Calculated properties

Within Boltzmann transport at a constant relaxation time (r2SCAN's bands fitted to HSE06's, with spin-orbit coupling), Sr2PdH4 (space group I4/mmm) (temperature: 600, bands: hse06, doping: 20) is found to have a p-type Seebeck coefficient S (CRTA, p = 10²⁰ cm⁻³, T = 600 K) of 221 μV/K, a hole conductivity effective mass m*_c (p = 10²⁰ cm⁻³, T = 600 K) of 0.93 m_0, a complexity factor (p-type, 10²⁰ carriers/cm³, 600 K) of 1.5, a power factor S²σ at optimal hole doping at 600 K for a relaxation time of 10 fs of 15.9 μW/(cm K²), a best-axis power factor S²σ at optimal hole doping at 600 K for a relaxation time of 10 fs of 23.8 μW/(cm K²) and a p-type PF_best/PF_worst at 600 K and the optimal doping for the best axis of 186.8. Within PBEsol, ThRu2P2 (space group I4/mmm) is found to have a magnetization M of 0.00 μ_B/atom. TeCl (space group C2/m) was studied in r2SCAN+D4, where its crystal density equals 4.51 g/cc and its decomposition energy (negative if stable) equals 31 meV atom⁻¹. Within r²SCAN, cuprous aluminum chloride (space group #112) (remark: without LO-TO splitting) is found to have an ω_max(Γ) of 510 cm⁻¹.